Computed values

At the DFT-r2SCAN level, orthorhombic intermetallic ScNbPt2Sn2 in No. 31 shows a lowest Γ-point phonon frequency excluding acoustic modes (imaginary reported as negative) of 76.12 cm-1.

According to MACE-MPA-0 (machine-learned potential), tetragonal intermetallic YTiIr2Al in No. 119 has a lowest Γ-point phonon frequency excluding acoustic modes (imaginary reported as negative) of 95.18 cm-1.

According to DFT (LDA), tetragonal intermetallic TaPt2 in No. 139 has a lowest Γ-point phonon frequency excluding acoustic modes (imaginary reported as negative) of 112.4 cm-1.

At the DFT-PBEsol level, rhombohedral YAgSSe in No. 166 shows a lowest Γ-point phonon frequency excluding acoustic modes (imaginary reported as negative) of 50.75 cm-1.

According to DFT-PBEsol, RuPt4Pd3 in I4/mmm has a lowest Γ-point phonon frequency excluding acoustic modes (imaginary reported as negative) of 85.53 cm-1.

According to DFT-PBEsol, tetragonal intermetallic MoCo8 in No. 139 has a lowest Γ-point phonon frequency excluding acoustic modes (imaginary reported as negative) of 160.3 cm-1.

At the Stillinger-Weber (force field) level, Cd4HgSe2Te3 in R3m shows a lowest Γ-point phonon frequency excluding acoustic modes (imaginary reported as negative) of 28.92 cm-1.

At the PET-OMat-S (machine-learned potential) level, cubic intermetallic ScIrCoGa in No. 216 shows a lowest Γ-point phonon frequency excluding acoustic modes (imaginary reported as negative) of 161.8 cm-1.

According to DFT-PBEsol, tetragonal intermetallic CoPt4Ni in No. 123 has a lowest Γ-point phonon frequency excluding acoustic modes (imaginary reported as negative) of 68.47 cm-1.

At the DFT-PBEsol level, tetragonal intermetallic HfTaAu in No. 129 shows a lowest Γ-point phonon frequency excluding acoustic modes (imaginary reported as negative) of 73.16 cm-1.

At the DFT-PBEsol level, orthorhombic intermetallic CaZn2GaAl in No. 44 shows a lowest Γ-point phonon frequency excluding acoustic modes (imaginary reported as negative) of 101.6 cm-1.

According to DFT-PBEsol, Cd3Zn3S4Se2 in C2 has a lowest Γ-point phonon frequency excluding acoustic modes (imaginary reported as negative) of 55.55 cm-1.

At the MACE-MPA-0 (machine-learned potential) level, YNi2Cu4 in I4/mmm shows a lowest Γ-point phonon frequency excluding acoustic modes (imaginary reported as negative) of 95.05 cm-1.

At the DFT-PBEsol level, In3Al2P2As3 in Imm2 shows a lowest Γ-point phonon frequency excluding acoustic modes (imaginary reported as negative) of 44.31 cm-1.

At the PET-OMAD-S (machine-learned potential) level, hexagonal intermetallic Mg2RuGa in No. 194 shows a lowest Γ-point phonon frequency excluding acoustic modes (imaginary reported as negative) of 82.97 cm-1.

According to PET-MAD-S 1.6 (machine-learned potential), orthorhombic gold tin antimonide (AuSn4Sb3) in No. 31 has a lowest Γ-point phonon frequency excluding acoustic modes (imaginary reported as negative) of 23.12 cm-1.

According to PET-OMAD-S (machine-learned potential), tetragonal magnesium lanthanum indium silicide (Mg2LaInSi) in No. 107 has a lowest Γ-point phonon frequency excluding acoustic modes (imaginary reported as negative) of 91.58 cm-1.

At the DFT-PBEsol level, tetragonal strontium magnesium gallium germanide (SrMgGaGe2) in No. 119 shows a lowest Γ-point phonon frequency excluding acoustic modes (imaginary reported as negative) of 85.00 cm-1.

According to DFT-PBEsol, orthorhombic intermetallic Pt5In2 in No. 66 has a lowest Γ-point phonon frequency excluding acoustic modes (imaginary reported as negative) of 32.65 cm-1.

According to DFT-PBEsol, orthorhombic nickel tin arsenide (Ni2SnAs) in No. 59 has a lowest Γ-point phonon frequency excluding acoustic modes (imaginary reported as negative) of 74.76 cm-1.

According to DFT-PBEsol, tetragonal intermetallic MnPtCu2 in No. 139 has a lowest Γ-point phonon frequency excluding acoustic modes (imaginary reported as negative) of 154.2 cm-1.

At the DFT-PBEsol level, tetragonal intermetallic Mg2YAu2 in No. 139 shows a lowest Γ-point phonon frequency excluding acoustic modes (imaginary reported as negative) of 66.45 cm-1.

According to EAM (force field), orthorhombic intermetallic FePtCu in No. 44 has a lowest Γ-point phonon frequency excluding acoustic modes (imaginary reported as negative) of 102.2 cm-1.

According to DFT-PBEsol, tetragonal intermetallic Pt4Pd5Zn4 in No. 87 has a lowest Γ-point phonon frequency excluding acoustic modes (imaginary reported as negative) of 48.06 cm-1.